crystal & system & functional & remark & result \\
\hline
H-free amorphous silicon oxycarbide with 9 at.% C (Si42C10O64 model) & reaction Si-O + H2S → Si-SH + H-O of one molecule with one Si-O bond, one representative site, d(Si–O) = 1.63 Å, ∠Si–O–Si = 134°, attacked Si bound to 4 O, leaving O to 2 Si & r2SCAN on r2SCAN+rVV10 geometries & the same calculation in r2SCAN+rVV10 missed its lab check on reaction energies; the glass is a bond-switching model & reaction energy (from the free gas and the empty glass, negative if favourable) 1.90 eV \\
gaseous SiH3(vinyl) & name: vinylsilane & G0W0@ωB97X-D3(BJ)//ωB97X-D3(BJ) & not checked against measurements & binding energy of occupied level 8 (counted from the highest, with levels of like energy grouped) 24.5 eV \\
Cl loss from adsorbed Al(CH3)2Cl to give Al(CH3)2* and Cl* on the Al/Rh termination of RhAl(110) after preadsorption of 3.0 PF3/nm² & cell cross-section 1.01 nm^2 & RPBE//rev-vdW-DF2 & the saddle has no imaginary mode on a rigid slab; the reactant is unbound in this method, so this means little & activation barrier from the adsorbed reactant 0.13 eV \\
surface step NiCl2* + B* → NiCl* + BCl* on the (111) face of nickel & - & rev-vdW-DF2 & the saddle is only one stage's, and another may be higher; a lower path, on which other bonds change too, may exist; DFT didn't follow the whole path & Ni-Cl distance in the transition state (breaking bond) 2.12 Å; Cl-B distance in the transition state (forming bond) 2.62 Å; magnitude of the transition state's imaginary frequency (rigid slab) 10 cm-1; net Bader charge on the adsorbate in the transition state -0.30 e; zero-point correction to the forward barrier -0.01 eV \\
pristine (110) surface of rutile SnO2 & ordered monolayer of the carboxylic acid C7HF5O2 (R-COOH → RCOO* + H*, R = pentafluorophenyl, H* on a surface anion), areal density 1.86 nm⁻², 2-molecule supercell & rev-vdW-DF2 & sensitive to the slab's thickness & mean number of bonds to the surface 2 per molecule; mean bond length from the molecule's O to the surface's Sn 2.19 Å \\
4H-silicon carbide & C-site Se, 4H polytype, charge +1, spin 1/2, on the hexagonal site of C, about Cs symmetry, nucleus: C with 4 Si at 1.85 to 1.89 Å, 4.4 Å from the atom with the most spin, mean of 3 alike & r2SCAN on HSE06 geometries & - & net spin on the atom (in its Voronoi cell) 0.011 electrons \\
(0001)-oriented β-Si3N4 covered by NH2 and NH species at respective areal densities of 6.0 and 6.0 per nm² & etch step (*N)2(*NH)Si(OH) + H2O(g) + H2O(g) → (*N)(*NH)Si(OH)2 + *NH + H2O(g) (H2O breaking the Si-N back bond (to *N), with a second H2O as the proton's relay), supercell cross-section 1.50 nm² & transition-state theory on rev-vdW-DF2//r2SCAN+rVV10 & r2SCAN+rVV10 missed its lab check on barriers; a lower path may exist & log10 of the rate constant of crossing the barrier in s⁻¹ (from the adsorbed state, 25 °C) -22.5; log10 of the rate constant of crossing the barrier in s⁻¹ (from the adsorbed state, 250 °C) -7.9; log10 of the rate constant of crossing the barrier in s⁻¹ (from the adsorbed state, 600 °C) -0.1 \\
Ti-doped polar orthorhombic Hf0.5Zr0.5O2 (Pca2₁) with Ti on 12.5% of cation sites & polar-phase (001) in-plane lattice, ε∥ = +2%, this phase in its lowest-energy epitaxial orientation, single quasirandom Hf14Zr14Ti4O64 supercell & HSE06 on r2SCAN+rVV10 geometries & not checked against measurements & energy relative to the polar Pca21 film -11.8 meV per formula unit \\